DFT results

Within r2SCAN+rVV10, monoclinic (P21/c) Hf0.75Zr0.25O2 with Ti on 3.12% of the cation sites (stress-free, one quasi-random Hf23Zr8TiO64 cell) is found to have a CN_eff(O) of 3.4 and an average bond length of O of 2.126 angstrom.
polar orthorhombic Hf0.25Zr0.75O2 with Ti substituting for 3.12% of the cations (fully relaxed Zr24Hf7TiO64 supercell, one special quasi-random structure) was studied in r2SCAN+rVV10, where its CN_eff(O) equals 3.4 and its average bond length of O equals 2.135 angstrom.
Eu-doped polar orthorhombic Hf0.5Zr0.5O2 (Pca2₁) with Eu on 12.5% of cation sites and charge-compensating vacancies on 3.12% of O sites (fully relaxed Hf14Zr14Eu4O62 supercell, one special quasi-random structure) was studied in r2SCAN+rVV10, where its CN_eff(O) equals 3.3 and its average bond length of O equals 2.147 angstrom.
Within r2SCAN+rVV10, P21/c ZrO2 with 3.12% of the cations replaced by Si and 3.12% by Ti (fully relaxed Zr30SiTiO64 supercell, one special quasi-random structure) is found to have a CN_eff(O) of 3.2 and an average bond length of O of 2.103 angstrom.
Within r2SCAN+rVV10, tetragonal (P42/nmc) ZrO2 with Zn on 6.25% of the cation sites and W on 6.25% of the cation sites (stress-free, one quasi-random Zr28Zn2W2O64 cell) is found to have a CN_eff(O) of 3.0 and an average bond length of O of 2.106 angstrom.
Within r2SCAN+rVV10, Al,Ta co-doped antipolar orthorhombic Pbca HfO2 with 6.25% Al and 6.25% Ta on the cation sites (Hf28Al2Ta2O64 SQS supercell, one configuration, matched to the polar phase's (001) plane at 0% biaxial strain, own lowest-energy orientation) is found to have a CN_eff(O) of 3.4 and an average bond length of O of 2.118 angstrom.
Within r2SCAN+rVV10, Y/Mo co-doped tetragonal ZrO2 (P42/nmc) with 6.25% Y and 3.12% Mo on the cation sites (fully relaxed Zr29Y2MoO64 supercell, one special quasi-random structure) is found to have a CN_eff(O) of 3.3 and an average bond length of O of 2.141 angstrom.
Within r2SCAN+rVV10, Al-doped antipolar orthorhombic Pbca Hf0.25Zr0.75O2 with 12.5% Al on the cation sites and 3.12% charge-compensating O vacancies on the O sites (fully relaxed Zr21Hf7Al4O62 supercell, one special quasi-random structure) is found to have a CN_eff(O) of 3.3 and an average bond length of O of 2.101 angstrom.
layered hexagonal (held flat) ZnO with Li on 4.17% of the cation sites and Sc on 4.17% of the cation sites (stress-free, one quasi-random Zn44Li2Sc2O48 cell) was studied in r2SCAN+rVV10, where its CN_eff(O) equals 4.4 and its average bond length of O equals 2.025 angstrom.
Within r2SCAN+rVV10, polar orthorhombic (Pca21) Hf0.25Zr0.75O2 with Ca on 6.25% of the cation sites and compensating vacancies on 3.12% of the O sites (stress-free, one quasi-random Zr23Hf7Ca2O62 cell) is found to have a CN_eff(O) of 3.3 and an average bond length of O of 2.140 angstrom.